At the PBE+D3(BJ) level, indium monobismuthide in P6_3/mmc shows a density of states N(E) averaged over approximately EF ± 0.2 eV of 0.600 states/eV per atom and a ΔE (vs. P4/nmm phase) of 89.32 meV atom⁻¹. According to DFT (r2SCAN), TaTiRu2Co2 in Imm2 has a density of states N(E) averaged over approximately EF ± 0.2 eV of 1.137 states/eV per atom. At the DFT-PBE level, NbW in Pm-3m shows a density of states N(E) averaged over approximately EF ± 0.2 eV of 0.627 states/eV per atom and a ⟨vF⟩ of 7.736 10⁵ m/s. At the DFT (r2SCAN) level, RuCu2Al6 in P-3m1 shows a density of states N(E) averaged over approximately EF ± 0.2 eV of 0.363 states/eV per atom.